First-principles data

When KTaO3 (Pm-3m) is measured, the bulk modulus is 235 GPa (cubic perovskite, adiabatic). LDA predicts that cubic perovskite KTO has an incompressibility of 218 GPa. r2SCAN+rVV10 gives K2PdF4 (C2/m) a mass per unit volume of 3.72 g/cm³, an E_hull (compound itself excluded from the hull) of -24 meV/atom and a cohesive energy (E_coh) of 3.81 eV/atom. r2SCAN+rVV10 predicts that CaLa5Se8 (I-4) has a heat of formation of -2.3 eV/atom. r2SCAN+rVV10 predicts that Y3ZrN4(01-18) (R-3m, No. 166) has a vacuum work function of 1.9 eV. r2SCAN gives the (001) surface of WMoC2 (Pmm2) a surface formation energy of 3.5 J/m^2. r2SCAN gives Sc2Rh6B (Fm-3m) a heat of formation of -0.8 eV/atom. r2SCAN predicts that Co3Pt4 (I4/mmm, No. 139) has a G-modulus of 97 GPa and a modulus of elasticity of 257 GPa. r2SCAN gives PdIr7N16(010) (P1, No. 1) a surface formation energy of 1.2 J/m^2. r2SCAN gives Sr2ThO4 (Pbam, No. 55) an elongation of the Wulff shape of 1, an equilibrium crystal shape (ECS) flatness of 1.04, an area fraction of the dominant facet family in the Wulff shape of 33 %, an area-averaged γ of the equilibrium crystal shape (ECS) of 0.95 J/m^2, an energy of formation of a 5 nm nanocrystal of -3.340 eV/atom and an ECS sphericity of 0.93. r2SCAN gives Li2MgFeSi5O13 (P-1, No. 2) an incompressibility of 80 GPa. r2SCAN+rVV10 predicts that interstitial Cu in MgCdZn2Se4 (I-42m) (remark: may include the filling of a band) has an Eb of one added Cu atom of -2.45 eV. Experiment gives YB6 (Pm-3m) a density of 3.72 g/cm³ (cubic, theoretical density). r2SCAN+rVV10 predicts that yttrium hexaboride (YB6) (Pm-3m, No. 221) has a mass per unit volume of 3.75 g/cm³, an E_hull (compound itself excluded from the hull) of 21 meV/atom, a cohesive energy (E_coh) of 6.49 eV/atom and a Fermi-level density of states of 0.11 per eV per atom. r2SCAN gives Be35RhO36 (P3m1) an incompressibility of 220 GPa. r2SCAN gives the (101) surface of NbSi (Cmcm) a vacuum work function of 4.4 eV. r2SCAN predicts that CrTiTaO6 (P42nm, No. 102) has a heat of formation of -3.0 eV/atom. r2SCAN gives HfAl (Fm-3m, No. 225) a magnetization M of 0.0 μB/atom. r2SCAN predicts that UPt3B (P4mm, No. 99) has a mass per unit volume of 17.17 g/cm³, an E_hull (compound itself excluded from the hull) of -49 meV/atom, a cohesive energy (E_coh) of 6.51 eV/atom and a Fermi-level density of states of 0.65 per eV per atom. r2SCAN gives ZrTiMo(001) (Imma, No. 74) a vacuum work function of 3.6 eV. r2SCAN predicts that Ta4Ni3 (P6/mmm, No. 191) has a mean atomic volume of 15 Å^3/atom. r2SCAN gives Li7Mg6 (R-3m) a mean atomic volume of 20 Å^3/atom. r2SCANh gives Ag4Ga3Rh(SO4)8 (C2/m) a calculated band gap Eg of 3.3 eV. HSE06, as a correction to r2SCAN+rVV10 predicts that the (102) surface of BaZnPF (P4/nmm) has an ionization energy (HSE06) of 3.83 eV and an electron affinity χ of the lowest-energy surface calculated with HSE06 of 2.60 eV. r2SCAN predicts that MoNi2Ir (Pnma, No. 62) has an elongation of the Wulff shape of 1.03, an equilibrium crystal shape (ECS) flatness of 1.03, an area-averaged γ of the equilibrium crystal shape (ECS) of 2.69 J/m^2, an energy of formation of a 5 nm nanocrystal of 0.092 eV/atom and an ECS sphericity of 0.95. r2SCAN+U gives Mn2Sn3O8 (C2/m, No. 12) a surface oxygen vacancy formation energy of 4.27 eV.